Simulation summary

At the DFT-r2SCAN level, Mn3IrB(110) surface (space group Pm-3m, cubic) (remark: perhaps lowered by a distortion) shows a surface energy per unit area of 1.10 J/m2. According to DFT-r2SCAN, BaTi5Al3 (space group P21/c, monoclinic) has an atomic volume of 22.1 A^3/atom.